According to DFT (r2SCAN), Ti8Ru7Al15 in Imm2 (no spin) has a heat of formation of -0.67 eV atom⁻¹.
At the DFT (r2SCAN) level, cubic pyrochlore bismuth pyrotitanate shows a magnetic moment per atom of 0.00 Bohr magnetons per atom.
According to DFT (r2SCAN), Rb2Te3O7 in #2 has a bulk modulus B0 of 21 GPa.
According to DFT (r2SCAN), VCo in Cmmm (no spin) has a calculated band-gap energy of 0.00 eV.
At the DFT (r2SCAN) level, a (10-10) slab of SrNi2Ge in #194 (slab: large) shows an E_ads(N) from r2SCAN of -1.21 eV, an E_ads(O) from r2SCAN of -1.19 eV and an E_ads(N) − E_ads(O) (r2SCAN) of -0.02 eV.
According to r²SCAN+rVV10, a (001) slab of barium yttrium oxide in #62 has a depth of the conduction band minimum below the vacuum level in semilocal DFT of 1.31 eV and an ionization potential (semilocal DFT) of 5.13 eV.
At the HSEsol level, rhombohedral BaTiO3 in R3m shows a magnetic moment per atom of 0.00 Bohr magnetons per atom.
According to DFT (r2SCAN), CaTi2SnO6 in #26 has a heat of formation of -2.94 eV atom⁻¹.
According to DFT (r2SCAN), Sc2Hf3N4 in #12 has a surface energy of the most stable facet and termination of 1.54 J/m^2 and a work function of the most stable termination of the lowest-energy surface of 2.81 eV.
According to r²SCAN+U, Ca2NiTeO6 in #14 has an average volume per atom of 11.6 Å3/atom.
At the r²SCAN+rVV10 level, ZnInGeAs3 in #8 shows a magnetic moment per atom of 0.00 Bohr magnetons per atom.
At the DFT (r2SCAN) level, Ca5Si2N6 in C2/c shows a bulk modulus B0 of 105 GPa.
According to the study of doping limits (r²SCAN, against HSE06's band edges), alpha-zinc orthovanadate has an n-type doping limit below the conduction band minimum of 0.73 eV and an EF − EV at the p-type doping limit of 1.44 eV.
At the DFT (r2SCAN) level, a (111) slab of Zr2AuBe2 in #127 shows a surface energy of 2.16 J/m^2.
At the r²SCAN+rVV10 level, strontium gallium tantalate in #87 shows a D_calc of 7.11 g cm⁻³, a ΔE vs. competing phases of -53 meV/atom and a cohesive energy (E_coh) of 6.32 eV atom⁻¹.
According to RPBE, a (11-1) slab of Ni5B2 in #15 has a hydrogen adsorption energy calculated with the RPBE functional of -0.57 eV.
According to DFT (r2SCAN), Mg2CrN3 in #36 (remark: the magnetic order is undecided) has a magnetic moment per atom of 0.17 Bohr magnetons per atom.
At the DFT (r2SCAN) level, Ba3AlN3 in #176 shows a calculated band-gap energy of 0.56 eV.
At the r²SCAN+rVV10 level, Ca2Zn3Ge in Pmc21 shows a heat of formation of -0.46 eV atom⁻¹.
At the hybrid DFT (HSE06) level, ZnHfCl6 in #163 shows a calculated Eg^dir of 5.14 eV.
At the DFT (r2SCAN) level, a (001) slab of Sr2Bi in #139 shows a WF of 2.07 eV.
According to DFT (r2SCAN), a (110) slab of Ni3Zn in #139 has a WF of 4.28 eV.
According to DFT (r2SCAN), CrAl7 in #225 has a majority-minus-minority spin polarisation of the current of -3 %, a minimum directional plasma frequency of 6.49 eV, an intraband plasma frequency maximised over crystal directions of 6.49 eV, a resistivity–mean free path product of 10.3 10⁻¹⁶ Ω m², a ρ × λ (best axis) of 10.3 10⁻¹⁶ Ω m² and a ρλ along the worst axis of 10.3 10⁻¹⁶ Ω m².
According to r²SCAN+rVV10, ZrGe2O6 in P42/mnm has a magnetic moment per atom of 0.00 Bohr magnetons per atom.